Within LDA, Sr4SeSTe2 [Pmm2] is found to have a mh* (harmonic average over directions) of 0.385 m₀.